DFT results

Formula, Symmetry, Theory, Result
Nb2VMo3, No. 123, r2SCAN, shear modulus 67.0 GPa; Young's modulus 183 GPa; Poisson ratio 0.37; density 9.13 g/cm³; hydrostatic bulk modulus 228 GPa; universal anisotropy index 1.3
Ba4PtTi3O12, No. 156, r2SCAN, mean Bader charge (Ba) 1.60 e; mean Bader charge (Pt) 1.55 e; mean Bader charge (Ti) 2.30 e; mean Bader charge (O) -1.24 e